DFT results

| formula | case | theory | remark | result |
|---|---|---|---|---|
| lone yttrium adatom on suspended monolayer 1H-MoSe₂ with one Mo vacancy and its entire first Se coordination shell of six atoms also vacant | transition state for permeation through the layer | r²SCAN+rVV10 | - | vertical distance from the sheet midplane 0.62 angstrom; Bader partial charge of yttrium 1.77 e; Hirshfeld spin moment of Y 0.15 μB; total magnetization 3 μB; distance of closest approach between Y and Se atoms 2.99 angstrom; distance of closest approach between Y and Mo atoms 3.23 angstrom |
| one Li atom on free-standing pristine monolayer 1H-MoS2, at 6% biaxial tension | at the transition state for passing through | r²SCAN+rVV10 | - | vertical distance from the sheet midplane 0.00 angstrom; Bader partial charge of lithium 0.82 e; Hirshfeld spin moment of Li 0.07 μB; total magnetization 3 μB; distance of closest approach between Li and Mo atoms 2.29 angstrom; distance of closest approach between Li and S atoms 2.42 angstrom |
| one S atom on free-standing monolayer h-BN with a four-atom hole (one B and its three neighbours) | at the penetration transition state | r²SCAN+rVV10 | bonds of the sheet break open | distance d from the membrane midplane 0.00 angstrom; AIM atomic charge q(S) -1.33 e; magnetic moment in the PAW sphere of S 0.00 μB; distance from the guest S to the nearest B atom in the sheet 1.76 angstrom; maximum atomic displacement Δr_max within the membrane 0.36 angstrom; membrane deformation energy 1.79 eV |
| one Re atom on free-standing monolayer 1H-MoSe2 with two neighbouring empty Se columns | at the transition state for passing through | r²SCAN+rVV10 | the saddle is unconfirmed | vertical distance from the sheet midplane 0.32 angstrom; Bader partial charge of rhenium 0.10 e; Hirshfeld spin moment of Re 0.00 μB; total magnetization 1 μB; distance of closest approach between Re and Mo atoms 2.34 angstrom; distance of closest approach between Re and Se atoms 2.61 angstrom |